r²SCAN gives tetragonal Al5 Cu1 Mo2 (No. 123) a volume of 14.5 Å3/atom. r2SCAN+rVV10 predicts that tetragonal hafnium dihydride (101) covered by A15 tungsten (110), lattice match 3 has a separation work of 3.83 J m-2, a smallest cross-interface atomic separation of 1.84 angstrom and a contact potential difference of 1.03 eV. r2SCAN+rVV10 predicts that α-W (100) covered by tetragonal molybdenum dioxide (100), lattice match 4 has a separation work of 3.38 J m-2, a smallest cross-interface atomic separation of 1.91 angstrom and a contact potential difference of 1.96 eV. r2SCAN+rVV10 with HSE06 band edges predicts that tetragonal AlInP2 (100) [zincblende (110)] grown on rhombohedral RbTmS2 (10-14) (remark: 4f levels left out) has a valence band lineup (AlInP2 measured from RbTmS2) of 0.747 eV and a conduction band lineup (AlInP2 measured from RbTmS2) of -0.249 eV. r2SCAN+rVV10 gives cubic lanthanum hafnate (110) covered by orthorhombic copper monotelluride (001) a smallest cross-interface atomic separation of 3.29 angstrom and an interface dipole potential step ΔV of -0.203 eV. r2SCAN+rVV10 predicts that orthorhombic AlInN2 (110) [wurtzite (10-10)] covered by trigonal nickel ditelluride (0001) (remark: this method failed a lab check: work of separation) has a separation work of 0.901 J m-2. r2SCAN+rVV10 gives ζ-Fe2N-type ditungsten carbide (010) covered by α-Ti3AlC2 (0001) a separation work of 4.99 J m-2, a smallest cross-interface atomic separation of 2.15 angstrom and a contact potential difference of 0.0751 eV. r2SCAN+rVV10 gives tetragonal copper indium diselenide (110) covered by cubic magnesium ditelluride (110) a separation work of 0.516 J m-2, a smallest cross-interface atomic separation of 2.62 angstrom and an interface dipole potential step ΔV of -0.0469 eV. r²SCAN gives a Ta3Ni electrode on hafnium oxide (remark: a learned potential made the glass) a vacuum WF of the gate electrode with the dielectric removed of 4.05 eV and a work of adhesion Wad for rigid separation of 3.33 J m-2. HSE06+SOC gives In0.75Ga0.25As0.4375P0.5625/In0.75Al0.25As0.1875P0.8125 on In0.75Al0.25As0.1875P0.8125(001) a conduction band lineup (In0.75Al0.25As0.1875P0.8125 measured from In0.75Ga0.25As0.4375P0.5625) of 0.382 eV, a valence band lineup (In0.75Ga0.25As0.4375P0.5625 measured from In0.75Al0.25As0.1875P0.8125) of 0.292 eV, a computed energy gap of In0.75Ga0.25As0.4375P0.5625 of 1.05 eV and a computed energy gap of In0.75Al0.25As0.1875P0.8125 of 1.72 eV. HSE06 with r2SCAN's spin-orbit shift gives 1L-zirconium triselenide/1L-palladium disulfide a computed energy gap of PdS2 of 2.21 eV and a computed energy gap of ZrSe3 of 1.22 eV. r2SCAN+rVV10 gives tetragonal copper indium diselenide (110) covered by tetragonal Nb4O5 (100) a smallest cross-interface atomic separation of 2.21 angstrom and an interface dipole potential step ΔV of -0.446 eV. r2SCAN+rVV10 with HSE06 band edges predicts that 1L-indium monoselenide/1L-zirconium nitride iodide (remark: this method failed a lab check: barrier for holes) has a valence band lineup (ZrNI measured from InSe) of 1.05 eV. r2SCAN+rVV10 predicts that Fm-3m TbTe(100) on Pbam PbZrO3(001) (remark: this method failed a lab check: work of separation) has a separation work of 1.96 J m-2. r2SCAN+rVV10 with HSE06 band edges gives orthorhombic strontium hafnate (001) grown on cubic rubidium bromide (110) a valence band lineup (SrHfO3 measured from RbBr) of 0.792 eV and a conduction band lineup (SrHfO3 measured from RbBr) of 1.17 eV. r2SCAN+rVV10 gives monoclinic Ta2 Te3 (No. 12) a formation energy per atom of -0.42 eV atom⁻¹.